- gas-phase conversion of RuCl4 to Ru(SiCl3)Cl3 via silylation by SiHCl3 with release of HCl: ωB97M-V//ωB97X-D3(BJ) transmission coefficient κ (Eckart tunneling, highest TS, 100 °C) 1.1, transmission coefficient κ (Eckart tunneling, highest TS, 200 °C) 1.1, transmission coefficient κ (Eckart tunneling, highest TS, 300 °C) 1, transmission coefficient κ (Eckart tunneling, highest TS, 400 °C) 1
- quartz-type germanium dioxide, substitutional magnesium impurity at the germanium site, most favourable atomic arrangement for each defect charge: DD-r2SCAN (remark: the supercell may bias an open shell's anisotropy; not checked against measurements) linear strain dependence of the formation energy under in-plane biaxial tension on (001), defect charge -1, Fermi level pinned at the valence band edge -45 meV/%, rate of change of the formation energy with uniaxial-stress tensile strain along [100], q = -1, Fermi energy at the valence band edge, lowest value over orientations -32 meV/%, max. dE_f/dε over orientations (uniaxial stress ∥ [100], tensile ε > 0, q = -1, E$_{F}$ = E$_{VBM}$) 12 meV/%
- α-AlF3(11-20), reaction Al(HCOO)* + F* + HCOOH(g) → Al(HCOO)2* + HF(g) at a top Al atom (originally bonded to 5 F), 1.39 nm² cell: RPBE//r2SCAN+rVV10 (remark: not checked against measurements) ΔE$_{rxn}$ for the ligand-uptake step -0.39 eV
- glassy Si$_{4}$O$_{5}$N$_{2}$, reaction Si-N + HBr → Si-Br + H-N of one molecule with one Si-N bond, one 1.75 Å bond picked for low TS energy and forming Si–N–Si angles of 115° and 129°, with 2 O and 2 N on the attacked Si and 3 Si on the leaving N: PBE0-D3(BJ) on r2SCAN+rVV10 geometries (remark: a learned potential made the glass; the attacked bond doesn't fully break) computed electronic gap of the cell at k = 0 in the transition state (TS) 5.69 eV, computed band gap E$_{g}$ of the simulation cell (Γ point, product) 6.07 eV
- Br-modified Al(111) (4.8 Br nm⁻² added to the bare surface), recoil ejection of Br from the surface, outermost Br coordinated to 1 Al of the surface, kicked straight out along the normal, lateral cell area 0.83 nm², 0 K: r²SCAN Br–Al internuclear separation for the bond holding it to the surface before the recoil is applied 2.30 Å, Bader partial charge on the recoil bromine atom before it is kicked -0.77 e, mean partial charge from Bader analysis on the aluminum attached to it before momentum transfer 1.98 e
- SiO$_{2}$(101) (α-cristobalite, 4.9 single silanols/nm²), band of the O-H stretch of weakly hydrogen-bonded OH bonded to Si (the higher in wavenumber of 2 such; 2 modes per cell) at the reacting site before the step O-HfCl3* + glycol → O-HfCl2(OCH2CH2OH)* + HCl (earlier: HfCl4 binds at O-H and loses Cl as HCl), 1.6 nm² per periodic cell: r2SCAN+rVV10 (remark: such values missed their lab check in r2SCAN+rVV10) intensity-weighted mean harmonic frequency 3781 cm-1, harmonic frequency ω of the deuterated analog (D for H) 2754 cm-1
- non-crystalline InGaZnO$_{4}$, Ga atom (with a share of the trapped electrons; neighbours O at 1.84, 1.97 and 2.02 Å; nearest metal Zn at 2.58 Å; 1.48 Å from the defect) at an O vacancy with one H 2.3 Å away (charge -1; as H on metal; the missing O was bonded to 1 In and 2 Ga; the metals nearest to the vacant site are Ga at 1.5 Å, Zn at 1.6 Å, Zn at 2.3 Å, Ga at 2.5 Å and Ga at 3.0 Å): LAK ΔSCF on r2SCAN geometries (remark: not checked against measurements; a learned potential made the glass; metals trap two of the electrons, and in HSE06 such forms are almost never as stable as charge +1; without the cell's charged background, about 0.2 eV higher per unit of positive charge) E$_{B}$(Ga 2p) − ⟨E$_{B}$(Ga 2p, defect-free film)⟩ -0.53 eV
- clean ($\bar{1}$11)-oriented monoclinic ZrO$_{2}$ surface, Si atom (bonded to 3 Cl and Si) of intact adsorbed Si2Cl6, adsorbed at an areal density of 0.75/nm²: HSE06 ΔSCF on r2SCAN+rVV10 geometries (remark: not checked against measurements; at best metastable, as a reacted form is lower) BE(Si 2p3/2) − BE(Si 2p3/2, Si bonded to 3 Cl and Si in Si$_{2}$Cl$_{6}$ gas) -1.64 eV